| compound | symmetry | method | E_form [eV per atom] | experimental value |
|---|---|---|---|---|
| L12 Pt₃Zn | Pm3̄m | PBE | -0.32 | - |
| RbBiS2 | R-3m | optB88-vdW | -0.99 | - |
| CsCl | P63/mmc | PBE+D3 | -2.09 | CsCl (α): formation enthalpy = -442.83 kJ/mol (single crystal, 298.15 K, solution calorimetry) |
| ZrRuSi | F4̄3m | r²SCAN | -0.45 | - |